{"formula": "Mg2NiO3", "sg": "P-3m1", "xc": "DFT (LDA)", "net spin moment [Bohr magnetons per atom]": 0.33}
{"formula": "trigonal As2GaN3", "sg": "P3m1", "xc": "DFT-r2SCAN", "remark": "doubtful: two programs disagree under PBEsol", "lattice constant c [Å]": 12.09}
{"formula": "rhombohedral MgZrN2", "sg": "R-3m", "case": "under biaxial strain of -1% in the (0001) plane", "xc": "DFT-r2SCAN", "strain perpendicular to the (0001) plane [%]": 0.372}
{"formula": "tetragonal TaNbC2", "sg": "I41/amd", "xc": "DFT-PBEsol", "K_0 [GPa]": 333}
{"formula": "BaSrTe2", "sg": "R3m", "xc": "rev-vdW-DF2", "hole effective mass (harmonic mean over directions) [m_0]": 0.366}
{"formula": "orthorhombic Ir2Ni", "sg": "Immm", "xc": "BEEF-vdW", "cell volume per atom [A^3/atom]": 13.5}
{"formula": "CuAl2-type Ta2Ni", "sg": "I4/mcm", "case": "-1% biaxial strain in the (100) plane", "xc": "DFT-PBEsol", "remark": "without LO-TO splitting", "highest Γ-point phonon frequency [cm-1]": 359}
{"formula": "tetragonal Mg2ScAu", "sg": "P4mm", "xc": "DFT (LDA)", "heat of formation [eV per atom]": -0.43}
{"formula": "Ba3In2As2P2", "sg": "C2", "xc": "DFT-PBEsol", "CBM effective mass [m_0]": 0.20}
{"formula": "tetragonal IrPtSn4", "sg": "P4/mmm", "case": "under biaxial strain of +1.6% in the (001) plane", "xc": "SG4", "remark": "without LO-TO splitting", "highest Γ-point phonon frequency [cm-1]": 194}
{"formula": "tetragonal Cd5SSe4", "sg": "I4/mmm", "xc": "SCAN", "cell volume per atom [A^3/atom]": 22.4}
{"formula": "Cd2PbS2Te", "sg": "I-4m2", "case": "on the lattice of Cd2HgS2Te", "xc": "DD-PBE0", "computed min. direct gap [eV]": 1.723}